| crystal | system | method | remark | ²⁷Al isotropic hyperfine coupling constant [MHz] | ²⁷Al dipolar hyperfine coupling b (A∥ = a_iso + 2b) [MHz] |
|---|---|---|---|---|---|
| 2H-aluminum nitride | W atom occupying an Al lattice site, charge +2, spin 1/2, about Cs symmetry, nucleus: Al with 4 N at 1.87 to 1.96 Å, 3.23 Å from the atom with the most spin | DD-PBE0 on HSE06 geometries | the isotropic part lacks core polarization | 25.9 | 2.89 |
| alpha-alumina | Mn atom occupying an Al lattice site, charge -1, spin 5/2, about C3 symmetry, nucleus: Al with 6 O at 1.81 to 1.98 Å, 3.63 Å from the atom with the most spin, mean of 3 alike | r²SCAN on HSE06 geometries | the isotropic part lacks core polarization | 1.30 | 0.43 |